DFT results

According to r²SCAN+rVV10, pyridine adsorbed on the clean W(110) surface (molecularly adsorbed at 0.88 per nm²) has a surface preparation energy (distortion to the adsorption geometry) of 0.31 eV, a deformation energy of the adsorbate of 1.78 eV, an E_int between the deformed adsorbate and surface of -5.43 eV and a non-local dispersion part of the adsorption energy of -0.67 eV.
According to r²SCAN, an O atom (bonded to 2 In and 2 Ga; 3.20 Å from the defect) at an O vacancy holding one H (charge -1; as H on metal; the missing O was bonded to 1 In, 1 Ga and 2 Zn; nearest metals In at 1.4 Å, In at 2.1 Å, In at 2.1 Å, Zn at 3.0 Å and Ga at 3.4 Å) in amorphous In-Ga-Zn-O (In:Ga:Zn = 4:2:3) (remark: such values missed their lab check; a learned potential made the glass; metals trap two of the electrons, and in HSE06 such forms are almost never as stable as charge +1) has a NQCC C_Q for ¹⁷O of 2.32 MHz and a ηQ of 0.46.
According to r²SCAN, Co1 P1 Zr1 in #62 (DFT-r2SCAN optimised structure, b0 < a0 < c0) has a Sharvin conductance per unit area through the (111) plane of 0.0671 ×10¹⁵ S/m².
At the ωB97M-V without VV10//ωB97X-D3(BJ) level, gaseous SrBr2 (name: strontium dibromide) shows a μ of 2.28 D.
According to GGA-PBEsol, anatase-phase TiO2 doped with 3 Ti-site and 1 interstitial Sc per 12-formula-unit cell (lowest-energy configuration found, zero stress, space group P1, axes of the ideal anatase cell with a ≤ b) (remark: not checked against measurements; the cell is polar, so this may be a frozen ferroelectric's response; includes local shifts around the defects) has an ionic polarisation using formal charges of 6.6 μC cm⁻².
According to GGA-PBEsol, the band of the N-H stretch of hydrogen-bonded NH bonded to three Ga (6 modes per cell) on GaN(10-10), with one F on each top Ga and one H on each top N (slab model with a cell area of 1.0 nm²) has a harmonic band position averaged over modes with intensities as weights of 3258 cm-1.
According to r²SCAN+rVV10, the reaction Ru(dmbd)(CO)3 → Ru(dmbd)(CO)2* + CO (neutral ligand's displacement; dmbd = 2,3-dimethylbutadiene) on hydroxylated α-Al2O3(0001) surface (15.3 bridging OH nm⁻²) (1.37 nm² simulation cell) (remark: not checked against measurements) has an activation barrier from the adsorbed state of 1.75 eV, an ETS − E(separated reactants) of 1.11 eV, a reverse barrier from the adsorbed products of 0.76 eV and a ΔE‡_overall, largest rise from any state to a subsequent one, desorption step included of 1.75 eV.
At the r²SCAN+rVV10 level, an inhibitor layer of pyrrole (bound by pyrrole → C4H4N* + ½ H2) on bare Mo(110) slab (1.54 nm² periodic slab model) (remark: this method missed its lab check on layers' densities and losses) shows a reaction energy per added molecule from 0 to 0.7 per nm² of -2.15 eV, a reaction energy per added molecule from 0.7 to 1.3 per nm² of -2.20 eV, a reaction energy per added molecule from 1.3 to 2 per nm² of -2.19 eV, a reaction energy per added molecule from 2 to 2.6 per nm² of -2.08 eV, a reaction energy per added molecule from 2.6 to 3.3 per nm² of -1.48 eV and a reaction energy per added molecule from 3.3 to 3.9 per nm² of -0.56 eV.
At the rev-vdW-DF2//r²SCAN+rVV10 level, the reaction SiMe3(NMe2) → SiMe3* + NMe2* (dissociative adsorption) on uncovered Ag(111) surface (1.15 nm² simulation cell) (remark: not checked against measurements) shows a binding energy before reaction (negative if bound) of -0.63 eV and an energy change on going from the separated reactants to the product of 0.85 eV.
According to HSE06 (relaxed in HSE06), H_i in a-InGaZnO4 (quench rate 3 K/ps) (sample #4, 168 atoms) (remark: a learned potential made the glass; the activation energy is too high, to judge by measurements) has a long-range migration barrier from the lowest-energy site, charge state +1 of 1.25 eV.
According to HSE06-D3(BJ)//r²SCAN+rVV10, the reaction F* + H* → HF(g) (recombinative desorption) at the two atoms of one dimer (Si-F and Ge-H) on (001)-oriented Si with an otherwise H-saturated 2×1 surface reconstruction (computational cell spanning 2.36 nm^2) (remark: not checked against measurements) has an energy of the separated products relative to the initial state of 2.70 eV, a reaction energy (to the adsorbed products, before desorption) of 2.44 eV and an energy cost of releasing the product molecule from the surface into the gas phase of 0.26 eV.
According to rev-vdW-DF2//r²SCAN+rVV10, the removal of one surface atom as SiF4(g) on (010)-oriented NiSi (Pnma axes, b shortest) with 10.6 fluorine atoms per square nanometer adsorbed on its previously bare surface (in-plane supercell area: 1.13 nm2) (remark: not checked against measurements; a rebuilt layer, which a real surface needn't reach; an upper bound; the starting surface has a lower form) has a ΔE_removal at the most favorable site found, with any ligands drawn from the surface of 0.76 eV.
According to LAK on r²SCAN geometries, the metal with the most spin at an O vacancy holding one H (charge 0; with one electron trapped on metals) in amorphous In-Ga-Zn-O (In:Ga:Zn = 2:3:1) (remark: not checked against measurements; a learned potential made the glass; the isotropic part lacks core polarization; such forms are almost never the stable ones; some sites may ionize in a larger cell) has an isotropic ⁶⁹Ga hyperfine coupling (highest of 4 sites where that is Ga) of 3603 MHz and a scatter (1σ) of the isotropic ⁶⁹Ga hyperfine coupling (over 4 sites where that is Ga) of 963 MHz.
According to transition-state theory on rev-vdW-DF2//r²SCAN+rVV10, the etch step (*Si)2(*SiH)Si(OH) + H2O(g) + H2O(g) → (*Si)2Si(OH)2 + *SiH2 + H2O(g) (H2O breaking the Si-Si dimer bond, with a second H2O as the proton's relay) on (2×1)-reconstructed Si(100) carrying one H on every dimer atom (in-plane supercell area: 1.18 nm2) (remark: r2SCAN+rVV10 missed its lab check on barriers) has a log10 of the unimolecular rate constant in s⁻¹ at 25 °C, adsorbed state to transition state of -8.4, a log10 of the unimolecular rate constant in s⁻¹ at 250 °C, adsorbed state to transition state of -0.1 and a log10 of the unimolecular rate constant in s⁻¹ at 600 °C, adsorbed state to transition state of 4.3.
At the RPBE//rev-vdW-DF2 level, the reaction RuCp(CO)* → Ru(CO)* + (Cp)* on Ru(0001) (remark: this method puts whole depositions too far uphill) shows a reaction energy with each species adsorbed separately of 0.52 eV.
At the r²SCAN ΔSCF level, an O atom (neighbours Ga at 1.90 Å (which has 4 O), Zn at 1.97 Å (4 O), Zn at 2.00 Å (4 O), Zn at 2.13 Å (5 O)) in amorphous In-Ga-Zn-O (In:Ga:Zn = 2:1:2) (sample 3, generated by quenching, no defect introduced) (remark: not checked against measurements; a learned potential made the glass) shows an O 1s binding energy relative to the average for oxygen in the defect-free film of 0.52 eV.